Computed values

| Crystal | System | Functional | ⟨d(O–Ti)⟩ for bonds to the surface [Å] | ⟨d(C–Ti)⟩ for bonds to the surface [Å] | Mean fragment charge (Bader) for the largest adsorbed piece of a molecule [e] | Change in the surface-normal dipole moment per cell compared with the uninhibited surface, positive if its positive end is on the vacuum side [e Å] |
|---|---|---|---|---|---|---|
| pristine TiN(100) | inhibitor layer of benzaldehyde (bound by benzaldehyde → benzaldehyde*), in-plane cell area 1.78 nm², areal density of 0.6 molecules/nm² | r2SCAN+rVV10 | 1.86 | 2.43 | -1.10 | -0.37 |